At the HSE06 level, tetragonal Pd9AgBi2 [P4/mmm, no. 123] shows a density of states within about 0.4 eV of the Fermi level of 0.374 states/eV per atom.
According to PBEsol, monoclinic Ba2InTe4 [P2_1/m, no. 11] (+3% biaxial strain in the (001) plane, other dimensions held) has a density of states within about 0.4 eV of the Fermi level of 0.099 states/eV per atom, an energy relative to the unstrained cell of 12.81 meV/atom and a mean in-plane stress, positive in tension of 1.782 GPa.
According to r2SCAN+rVV10, NbMo3Se2Te6 [P3m1] has a density of states within about 0.4 eV of the Fermi level of 0.304 states/eV per atom.
At the revTPSS level, HfPdAgAl [P-43m] shows a density of states within about 0.4 eV of the Fermi level of 0.413 states/eV per atom.
At the v2-sregTM level, tetragonal Cd3Dy [I4/mmm, no. 139] shows a density of states within about 0.4 eV of the Fermi level of 0.932 states/eV per atom.
At the LDA level, UCo2Si2 [Fmmm] (+3% biaxial strain in the (001) plane) shows a density of states within about 0.4 eV of the Fermi level of 1.719 states/eV per atom, a spin polarisation near the Fermi level of 5.46 % and a largest spin moment on one atom of 1.151 μB.
According to PBEsol+U, orthorhombic EuIn2 [Imma, no. 74] has a density of states within about 0.4 eV of the Fermi level of 0.460 states/eV per atom, a spin polarisation near the Fermi level of 20.60 % and a largest spin moment on one atom of 6.768 μB.
According to PBEsol, monoclinic La4YZr3Bi2Sb2 [C2, no. 5] has a density of states within about 0.4 eV of the Fermi level of 1.219 states/eV per atom.
At the PBEsol level, triclinic Zr10NbW [P-1, no. 2] shows a density of states within about 0.4 eV of the Fermi level of 1.418 states/eV per atom, a shear modulus (Hill average) of 31.93 GPa, a Young's modulus (Hill average) of 86.64 GPa, a Poisson's ratio (Hill average) of 0.357, a longitudinal speed of sound in a polycrystal of 4.286 km/s and a transverse speed of sound in a polycrystal of 2.023 km/s.
At the HSE06 level, HfVSe3Te [Pm] shows a density of states within about 0.4 eV of the Fermi level of 0.261 states/eV per atom, a spin polarisation near the Fermi level of 43.04 % and a largest spin moment on one atom of 1.799 μB.
At the optPBE-vdW level, orthorhombic Ta6VFe [Pmmm, no. 47] shows a density of states within about 0.4 eV of the Fermi level of 1.035 states/eV per atom, a spin polarisation near the Fermi level of 0.47 % and a largest spin moment on one atom of 0.384 μB.
According to PBEsol+SOC, RbReO3Cl [P21/m] has a density of states within about 0.4 eV of the Fermi level of 0.279 states/eV per atom, a largest spin moment on one atom of 0.205 μB and a largest orbital moment on one atom, in size of 0.014 μB.